According to MACE-MPA-0 (machine-learned potential), monoclinic AlScAg$_2$O$_4$ (space group P2/m) (1/1 SL) has a shear modulus (Hill average) of 58.51 GPa, a Young's modulus (Hill average) of 154.3 GPa, a Poisson's ratio (Hill average) of 0.318, a longitudinal speed of sound in a polycrystal of 6.218 km/s, a transverse speed of sound in a polycrystal of 3.210 km/s and an elastic Debye temperature of 456.8 K.
According to MACE-MPA-0 (machine-learned potential), trigonal Cd$_2$Pd$_3$Ni$_3$ (space group P$\bar{3}$m1) (2/2 SL) has a shear modulus (Hill average) of 39.63 GPa, a Young's modulus (Hill average) of 106.6 GPa, a Poisson's ratio (Hill average) of 0.345, a longitudinal speed of sound in a polycrystal of 4.108 km/s, a transverse speed of sound in a polycrystal of 1.996 km/s and an elastic Debye temperature of 270.6 K.
At the MACE-MPA-0 (machine-learned potential) level, orthorhombic Al$_4$NiPtAgCo (space group Pmmm) (1/1 SL) shows a shear modulus (Hill average) of 53.76 GPa, a Young's modulus (Hill average) of 145.2 GPa, a highest zone-centre vibration of the computed cell of 348.1 cm⁻¹, a Poisson's ratio (Hill average) of 0.351, a longitudinal speed of sound in a polycrystal of 5.356 km/s and a transverse speed of sound in a polycrystal of 2.568 km/s.
According to DFT-PBEsol, trigonal ordered Cd$_{0.5}$Hg$_{0.5}$Te (space group P3m1) (1/1 SL) has a shear modulus (Hill average) of 13.46 GPa, a Young's modulus (Hill average) of 36.43 GPa, a Poisson's ratio (Hill average) of 0.353, a longitudinal speed of sound in a polycrystal of 2.944 km/s, a transverse speed of sound in a polycrystal of 1.402 km/s and an elastic Debye temperature of 144.3 K.
At the PET-OMAD-S (machine-learned potential) level, orthorhombic Mo$_2$V$_4$TiHfN$_4$ (space group Pmn2$_1$) (2/2 SL) shows a shear modulus (Hill average) of 79.89 GPa, a Young's modulus (Hill average) of 208.7 GPa, a Poisson's ratio (Hill average) of 0.306, a longitudinal speed of sound in a polycrystal of 5.936 km/s, a transverse speed of sound in a polycrystal of 3.136 km/s and an elastic Debye temperature of 461.7 K.
According to DFT-r2SCAN, hexagonal CuBaSb (space group P6$_3$/mmc) has a shear modulus (Hill average) of 31.73 GPa, a Young's modulus (Hill average) of 78.24 GPa, an elastic constant C11 of 100.7 GPa, an elastic constant C12 of 28.34 GPa, an elastic constant C13 of 28.48 GPa and an elastic constant C33 of 72.38 GPa.
At the PET-OMat-S (machine-learned potential) level, orthorhombic Ni$_2$MnHfLu (space group Pmmm) (1/1 SL) shows a shear modulus (Hill average) of 37.92 GPa, a Young's modulus (Hill average) of 101.8 GPa, a Poisson's ratio (Hill average) of 0.342, a longitudinal speed of sound in a polycrystal of 3.846 km/s, a transverse speed of sound in a polycrystal of 1.885 km/s and an elastic Debye temperature of 248.3 K.
According to DFT (LDA), AlGaN2 (space group R3m) (1 + 1 superlattice) has a shear modulus (Hill average) of 117.9 GPa, a Young's modulus (Hill average) of 296.9 GPa, a Poisson's ratio (Hill average) of 0.260, a Vickers hardness (empirical estimate) of 17.80 GPa, a longitudinal speed of sound in a polycrystal of 8.659 km/s and a transverse speed of sound in a polycrystal of 4.935 km/s.
At the PET-MAD-S 1.6+D3(BJ) (machine-learned potential) level, hexagonal ZnRbAs (space group P6$_3$/mmc) shows a shear modulus (Hill average) of 26.13 GPa, a Young's modulus (Hill average) of 63.28 GPa, an elastic constant C11 of 101.4 GPa, an elastic constant C12 of 26.94 GPa, an elastic constant C13 of 11.25 GPa and an elastic constant C33 of 50.54 GPa.
At the SevenNet-0 (machine-learned potential) level, Ti2GaO (space group P63/mmc) shows a shear modulus (Hill average) of 45.20 GPa, a Young's modulus (Hill average) of 121.6 GPa, an elastic constant C11 of 180.7 GPa, an elastic constant C12 of 99.27 GPa, an elastic constant C13 of 106.0 GPa and an elastic constant C33 of 196.0 GPa.
According to PET-MAD-S 1.6+D3(BJ) (machine-learned potential), tetragonal PtCs$_2$H$_2$ (space group I4/mmm) has a shear modulus (Hill average) of 8.39 GPa, a Young's modulus (Hill average) of 21.68 GPa, an elastic constant C11 of 32.74 GPa, an elastic constant C12 of 12.56 GPa, an elastic constant C13 of 4.72 GPa and an elastic constant C33 of 47.99 GPa.
At the MACE-MPA-0 (machine-learned potential) level, tetragonal GaCoFeGe (space group P4/mmm) (2/2 SL) shows a shear modulus (Hill average) of 62.80 GPa, a Young's modulus (Hill average) of 167.6 GPa, a Poisson's ratio (Hill average) of 0.334, a longitudinal speed of sound in a polycrystal of 5.320 km/s, a transverse speed of sound in a polycrystal of 2.654 km/s and an elastic Debye temperature of 387.5 K.
According to MACE-MPA-0 (machine-learned potential), orthorhombic Pt$_3$Fe$_3$NbTi (space group Pmm2) (1/1 SL) has a shear modulus (Hill average) of 95.63 GPa, a Young's modulus (Hill average) of 248.6 GPa, a highest zone-centre vibration of the computed cell of 240.3 cm⁻¹, a Poisson's ratio (Hill average) of 0.300, a longitudinal speed of sound in a polycrystal of 5.051 km/s and a transverse speed of sound in a polycrystal of 2.701 km/s.
At the PET-OMAD-S (machine-learned potential) level, La2Pt2CuAuZn4 (space group P21/m) (2 + 2 superlattice) (remark: doubtful: it relaxed to a cell whose proportions differ from the given one's by over 8%) shows a shear modulus (Hill average) of 14.32 GPa, a Young's modulus (Hill average) of 40.84 GPa, a Poisson's ratio (Hill average) of 0.425, a longitudinal speed of sound in a polycrystal of 3.245 km/s, a transverse speed of sound in a polycrystal of 1.169 km/s and an elastic Debye temperature of 148.5 K.
According to SevenNet-l3i5 (machine-learned potential), tetragonal Cu$_2$AuNiPt$_2$Fe$_2$ (space group P$\bar{4}$m2) (1/1 SL) has a shear modulus (Hill average) of 49.43 GPa, a Young's modulus (Hill average) of 134.7 GPa, a Poisson's ratio (Hill average) of 0.362, a longitudinal speed of sound in a polycrystal of 4.134 km/s, a transverse speed of sound in a polycrystal of 1.921 km/s and an elastic Debye temperature of 269.1 K.
According to PET-OMat-S (machine-learned potential), trigonal In$_2$Ru$_4$WTa (space group P$\bar{3}$m1) (3/3 SL) has a shear modulus (Hill average) of 66.69 GPa, a Young's modulus (Hill average) of 181.8 GPa, a Poisson's ratio (Hill average) of 0.363, a longitudinal speed of sound in a polycrystal of 4.888 km/s, a transverse speed of sound in a polycrystal of 2.268 km/s and an elastic Debye temperature of 301.9 K.
At the PET-MAD-S 1.6 (machine-learned potential) level, orthorhombic HfSiC$_2$ (space group Pmc2$_1$) shows a shear modulus (Hill average) of 57.02 GPa, a Young's modulus (Hill average) of 153.9 GPa, a Poisson's ratio (Hill average) of 0.349, a longitudinal speed of sound in a polycrystal of 5.720 km/s, a transverse speed of sound in a polycrystal of 2.752 km/s and an elastic Debye temperature of 394.6 K.
According to PET-OMAD-S (machine-learned potential), monoclinic AuAgPdSe (space group C2/m) (2/2 SL) has a shear modulus (Hill average) of 16.44 GPa, a Young's modulus (Hill average) of 46.59 GPa, a Poisson's ratio (Hill average) of 0.417, a longitudinal speed of sound in a polycrystal of 3.164 km/s, a transverse speed of sound in a polycrystal of 1.194 km/s and an elastic Debye temperature of 154.9 K.
According to PET-OMAD-S (machine-learned potential), orthorhombic CdZnPt$_4$Ca$_4$ (space group Pmmm) (1/1 SL) has a shear modulus (Hill average) of 32.34 GPa, a Young's modulus (Hill average) of 85.87 GPa, a Poisson's ratio (Hill average) of 0.328, a longitudinal speed of sound in a polycrystal of 3.788 km/s, a transverse speed of sound in a polycrystal of 1.918 km/s and an elastic Debye temperature of 231.5 K.
According to MACE-MPA-0 (machine-learned potential), SrGeN (space group P4/nmm) has a shear modulus (Hill average) of 27.75 GPa, a Young's modulus (Hill average) of 71.35 GPa, an elastic constant C11 of 88.25 GPa, an elastic constant C12 of 29.26 GPa, an elastic constant C13 of 30.74 GPa and an elastic constant C33 of 157.5 GPa.
According to PET-OMat-S (machine-learned potential), monoclinic Ni$_2$PtCuCo$_2$Si$_6$ (space group Pm) (1/1 SL) has a shear modulus (Hill average) of 31.14 GPa, a Young's modulus (Hill average) of 87.68 GPa, a Poisson's ratio (Hill average) of 0.408, a longitudinal speed of sound in a polycrystal of 5.434 km/s, a transverse speed of sound in a polycrystal of 2.145 km/s and an elastic Debye temperature of 303.6 K.
At the PET-OMat-S (machine-learned potential) level, Fe3Pt (space group Pmmn) shows a shear modulus (Hill average) of 83.01 GPa, a Young's modulus (Hill average) of 197.2 GPa, a highest zone-centre vibration of the computed cell of 264.0 cm⁻¹, a Poisson's ratio (Hill average) of 0.188, a longitudinal speed of sound in a polycrystal of 4.070 km/s and a transverse speed of sound in a polycrystal of 2.524 km/s.
At the PET-OMat-S (machine-learned potential) level, tetragonal AgTlS (space group P4/nmm) shows a shear modulus (Hill average) of 6.71 GPa, a Young's modulus (Hill average) of 18.48 GPa, an elastic constant C11 of 46.34 GPa, an elastic constant C12 of 17.51 GPa, an elastic constant C13 of 21.21 GPa and an elastic constant C33 of 24.79 GPa.
At the PET-OMat-S (machine-learned potential) level, tetragonal CoFeSc$_4$ (space group I422) shows a shear modulus (Hill average) of 17.51 GPa, a Young's modulus (Hill average) of 48.97 GPa, an elastic constant C11 of 117.9 GPa, an elastic constant C12 of 76.04 GPa, an elastic constant C13 of 47.24 GPa and an elastic constant C33 of 146.9 GPa.